Q: What does r2SCAN molecular dynamics give for the recoil ejection of Br from the surface of pristine Cu(110) after an uptake of 2.8 Br atoms nm⁻² (T = 0 K, cell area A = 0.72 nm², outward recoil ⊥ surface, outermost Br bound to 2 substrate Cu atoms) (remark: not checked against measurements)?
A: The residual outward Ek of escaped Br (est., E_recoil = 3.941 eV) is 0.17 eV and the residual outward Ek of escaped Br (est., E_recoil = 5.099 eV) is 1.42 eV.